Computed values

formula	system	theory	remark	initial-state In 1s binding-energy shift (relative to its element's mean in the defect-free film) [eV]	initial-state In 1s binding-energy shift (relative to the same atom without the defect) [eV]
a-InGaZnO4 (cooling rate 270 K/ps)	In atom (bonded to 5 O; to 6 O without the defect; 2.19 Å from the defect) at an O vacancy (charge +2; the missing O was bonded to 3 In and 1 Ga; nearest metals In at 2.2 Å, In at 2.3 Å, Ga at 2.3 Å, In at 2.7 Å and In at 3.4 Å)	r²SCAN	not checked against measurements; a learned potential made the glass; the structure isn't a minimum in HSE06; without the cell's charged background, about 0.2 eV higher per unit of positive charge; with the core hole its sign may differ	0.81	0.46